Calculated properties

Task: estimate the TASK on r²SCAN geometries result for Ce-doped rutile GeO2 (P42/mnm) with 6.25% of the Ge sites substituted (2.2×10²¹ cm⁻³) (periodic array of neutral dopants, at the undoped r2SCAN lattice, site symmetry mmm, no spin-orbit coupling) (remark: not checked against measurements; another form is close in energy, and other methods may prefer it).
Answer: theoretical mean energy of the second-lowest impurity band in the gap relative to the VBM 3.68 eV, theoretical bottom of the second impurity band from the bottom of the gap, referenced to the valence band maximum 3.66 eV, theoretical top of the next-to-lowest impurity band within the gap, referenced to the VBM 3.70 eV, filling of the second-lowest impurity band in the gap 0.0 %, Ce weight of the second-lowest in-gap impurity band 91 % and share on Ce's neighbours of the second-lowest impurity band in the gap 6 %

Q: What does HSE06 on r²SCAN geometries give for an O atom (bonded to 3 In and 1 Zn at 2.07 to 2.20 Å) in amorphous In-Ga-Zn oxide (In:Ga:Zn = 2:1:2) (defect-free, quenched sample 5) (remark: such values missed their lab check; a learned potential made the glass)?
A: The C_Q (e²qQ/h) of ¹⁷O is -3.13 MHz.

Task: estimate the PBEsol on rescaled r²SCAN geometries result for F bound to the Hf vacancy in hafnium carbide (HfC) (Fm-3m) (F next to 5 Hf and 1 C, host C displaced off the lattice sites, including the vacancy's formation, F taken from F2 gas, removed Hf referred to the pure element) (remark: not checked against measurements).
Answer: energy of solution ΔE_sol (ZPE not included) 4.07 eV and solution energy E_sol with r²SCAN ZPE 4.08 eV

Q: What does ωB97X-D3(BJ) give for the reactant complex (RC) for the ligand-exchange reaction Zr(CH3)2Cl2 + Al(CH3)3 → Zr(CH3)3Cl + Al(CH3)2Cl in the gas phase (singlet)?
A: The Mayer bond order of the extra carbon–aluminum bond connecting the two reactant fragments is 0.79 and the net Hirshfeld charge on the first reactant moiety is -0.11 e.

Q: What does r²SCAN-D4//ωB97X-D3(BJ) give for the product complex of the gas-phase ligand exchange Mo(CH3)F5 + Al(CH3)3 → Mo(CH3)2F4 + Al(CH3)2F (singlet) (remark: not checked against measurements)?
A: The ΔH_298 with respect to the isolated reactants is -220.3 kJ mol⁻¹.

Task: estimate the PBEsol ΔSCF on HSE06 geometries result for an O atom (bonded to 2 Si at 1.67 to 1.71 Å and 1 Hf at 2.44 Å; 3.2 Å from the defect's centre; 1.5 Å into the amorphous SiO2 from the interface) at interstitial H (charge +1; 0.1 Å into the amorphous SiO2 from the interface) in a stack of amorphous HfO2 on amorphous SiO2 (remark: atoms' shifts narrowly missed their lab check; one small model of the interface; includes this model's interface dipole).
Answer: O 1s chemical shift from the average binding energy in the bulk-like region of the amorphous HfO2 in the absence of the defect 2.49 eV, initial-state contribution to the O 1s core-level shift relative to the mean line position inside defect-free amorphous HfO2 1.53 eV and final-state contribution to the O 1s core-level shift relative to the mean line inside defect-free amorphous HfO2 0.96 eV

Task: estimate the r2SCAN meta-GGA result for an In atom (bonded to 5 O; to 6 O without the defect; 2.55 Å from the defect) at interstitial H (charge +1; as a hydroxyl; nearest metals In at 2.6 Å, In at 2.6 Å, In at 2.6 Å, In at 2.7 Å and In at 2.8 Å) in amorphous In2O3 (remark: such values missed their lab check, which had only other elements; a learned potential made the glass).
Answer: nuclear quadrupole interaction constant C_Q(¹¹⁵In) -236 MHz and EFG asymmetry parameter η 0.83

Task: estimate the DFT (PBEsol) result for Pca21 ZrO2 with N replacing 3.12% of the anions and F replacing 3.12% of the anions (stress-free, Zr32O60N2F2 cell, uniform polarization reversal with oxygen crossing the cation planes, through Pbcm) (remark: not checked against measurements).
Answer: ferroelectric switching barrier 136.3 meV per formula unit, E_reversed − E_initial (dopants fixed in place) 8.2 meV per formula unit and spontaneous polarisation along c, taken as half the switched charge 64.7 μC/cm²

Q: What does r²SCAN+rVV10 give for the etch step *Hf + *OH + HF(g) + HF(g) → *Hf-F + HF(g) + H2O(g) (HF turning OH into H2O, with a second HF as the proton's relay) on hydroxylated m-HfO2(-111) with 2.3 terminal and 2.3 bridging OH/nm² (1.31 nm² cell) (remark: not checked against measurements; a better way to the gas may need less; no saddle was found)?
A: The maximum energy climb along the path through desorption, from any state to a later one is 2.53 eV.

Task: estimate the LAK on r²SCAN geometries result for a Ga atom (bonded to 4 O; 3.22 Å from the defect) at an O vacancy holding two H (charge 0; as two H on metals; the missing O was bonded to 3 Ga; nearest metals Ga at 1.9 Å, Ga at 2.3 Å, Ga at 2.4 Å, Ga at 2.9 Å and Ga at 3.0 Å) in In-Ga-O in the amorphous phase (In:Ga at. ratio 1:2) (remark: such values missed their lab check; a learned potential made the glass; the sign means little, as η is near 1).
Answer: ⁷¹Ga C_Q -13.8 MHz

Task: estimate the r²SCAN ΔSCF result for a Zn atom (with a share of the trapped electrons; neighbours O at 1.92 and 2.06 Å; nearest metal Zn at 2.54 Å; 2.66 Å from the defect) at an O vacancy holding one H (charge -1; as H on metal; the missing O was bonded to 1 In and 3 Zn; nearest metals Zn at 2.2 Å, Zn at 2.2 Å, Zn at 2.2 Å, In at 2.3 Å and Zn at 2.7 Å) in amorphous In-Zn oxide (In:Zn = 1:1) (remark: not checked against measurements; a learned potential made the glass; it may ionize in a larger cell; metals trap two of the electrons, and in HSE06 such forms are almost never as stable as charge +1; without the cell's charged background, about 0.2 eV higher per unit of positive charge).
Answer: Zn 2p core-level shift (CLS) from the mean Zn binding energy in the pristine film 0.55 eV

Q: What does r2SCAN meta-GGA give for H interstitial in amorphous In-Al-Zn-O (In:Al:Zn = 3:1:2) (mean over O sites bonded to 3 In) (remark: a learned potential made the glass; not checked against measurements)?
A: The energy relative to the mean O site, charge state +1 is -0.21 eV.

Task: estimate the r²SCAN on r²SCAN+rVV10 geometries result for the reaction Ge-O + NH3 → Ge-NH2 + H-O of one molecule with one Ge-O bond in amorphous phase of GeO2 (at one 1.76 Å bond picked for a low product, with the attacked Ge bonded to 4 O, and the leaving O to 2 Ge at an angle of 142° to the bond) (remark: barely checked against measurements; a learned potential made the glass; probably about 0.2 eV too low, to judge by coupled cluster on molecules).
Answer: saddle-point energy (isolated molecule + pristine glass taken as zero) 0.15 eV and energy barrier relative to the most stable pre-reaction complex at the bond 0.60 eV

Task: estimate the r²SCAN+rVV10 result for the etch step (*Si)(*SiF)2SiF + F2(g) → (*Si)(*SiF)SiF2 + *SiF2 (F2 breaking the Si-Si chain bond) on F-terminated Si(110) (one F per surface Si atom) (1.25 nm² cell) (remark: not checked against measurements; the molecule's second half may instead land elsewhere or escape).
Answer: ΔE (separated reactants → product) -7.06 eV

Task: estimate the binary-encounter-Bethe (BEB) theory on Hartree-Fock orbitals with an ωB97M-V threshold result for gaseous GeMe3(SiMe3) (name: trimethyl(trimethylsilyl)germane) (remark: this method missed its lab check).
Answer: σ_max (total electron-impact ionization) 24.5 Å²

Q: What does r2SCAN meta-GGA give for an O atom (bonded to 3 Ga; 3.49 Å from the defect) at an O vacancy holding one H (charge +1; as H on metal; the missing O was bonded to 3 Ga; nearest metals Ga at 1.6 Å, Ga at 2.8 Å, Ga at 3.0 Å, Ga at 3.1 Å and Ga at 3.3 Å) in amorphous Ga2O3 (remark: not checked against measurements; a learned potential made the glass; without the cell's charged background, about 0.2 eV higher per unit of positive charge; with the core hole its sign may differ)?
A: The O 1s XPS binding energy shift (initial-state approximation) referenced to the mean of all O sites in the defect-free film is 0.01 eV and the initial-state ΔBE(O 1s) vs. the same atom without the defect is -0.15 eV.

Task: estimate the r2SCAN meta-GGA result for tantalum interfacial diffusion at the coincidence-lattice interface of Ru(0001) against N-terminated TiN(111) (matched at 16:13 surface cells, rotated by 13.9°, TiN strained by 0.3% and 0.3%) (remark: this method missed its lab check; an idealized interface).
Answer: diffusion activation energy along [2-1-10], including any defect formation 3.54 eV, diffusion activation energy along [01-10], including any defect formation 3.54 eV, minimum activation energy over directions, referenced to bulk diffusion -1.55 eV and ΔQ + E_seg for the direction of lowest activation energy, with ΔQ = Qgb − Q_bulk -3.35 eV

Q: What does r²SCAN+rVV10 give for Mn on Cd's site in zinc-blende CdTe (F-43m)?
A: The Bader charge on Mn for defect charge state q = 0 is 0.99 e.

Q: What does PBEsol ΔSCF on r²SCAN+rVV10 geometries give for a surface Ga atom (bonded to 3 As, and to O of the adsorbate; 0.5 Å below the adsorbate-free surface's top heavy atom) beside reacted H2O2 (split into H2O (on Ga) and O (on As and Ga)) on bare GaAs(110) (coverage 0.74 per nm²) (remark: its lab check passed, but had no case like this; other products may be lower)?
A: The Ga 2p3/2 relative binding energy (substrate line set to zero) is 0.09 eV.

Task: estimate the rev-vdW-DF2 result for the reaction Cu(Me-amd)* → Cu* + Me-amd* on Al-terminated θ-CuAl2(001) precovered with 16.4 H per nm² (1.46 nm² cell, Me-amd: N,N'-dimethylacetamidinate) (remark: this method missed its lab check on clean surfaces' barriers; the saddle has no imaginary mode on a rigid slab; the surface itself rearranges; the layer rearranges into a higher form than its reference, and a lower one may exist; the search may have missed a lower arrangement of the layer; may include a further rebuilding of the surface; the clean surface was searched harder than the layer).
Answer: change in apparent activation energy relative to the clean surface, both measured from the gas phase 0.01 eV

Task: estimate the r²SCAN-D4/SMD//B3LYP-D4 result for F⁻-induced W–O bond scission in the WO3 model cluster WO2(OH)-OWO2OH in water (3 further explicit waters, etchant at 1 mol/L, an alternative to the lowest path found, a path on which the metal first binds the new group) (remark: this method missed its lab check; the metal has fewer neighbors than in many solids, so may react far more easily than its film; the metal may hold too few waters; ωB97M-V's barriers on metals are below measured ones; forms with a further bridge, which can be much lower, were left out).
Answer: activation free energy at 25 °C (largest rise from the reactants or any earlier minimum) 42.2 kJ mol⁻¹

Task: estimate the harmonic transition-state theory on RPBE//rev-vdW-DF2 result for the reaction SiH4* → SiH3* + H* on Si-terminated Mo3Si(110) precovered with 7.4 Br per nm² (1.35 nm² cell) (remark: the layer rearranges into a higher form than its reference, and a lower one may exist; an adsorbed state may be short-lived).
Answer: log10 kb (s⁻¹ per site, unit coverages) at 300 °C 11.0

Q: What does RPBE on r²SCAN geometries give for K-for-Ta substitution in amorphous TaB2 (mean over sites) (remark: not checked against measurements; a learned potential made the glass)?
A: The ΔE_sub, reference: bulk K, bulk Ta is 5.62 eV.

Task: estimate the PW6B95-D3(BJ)//ωB97X-D3(BJ) result for the gas-phase reaction Rh(hfac)(CO) + H2O → RhH(hfac)(OH)(CO) (hfac: hexafluoroacetylacetonate) (remark: the same calculation in ωB97M-V missed its lab check on activation energies).
Answer: H(TS) − H(separated reactants) at 298 K on the singlet (S = 0) surface 19.4 kJ mol⁻¹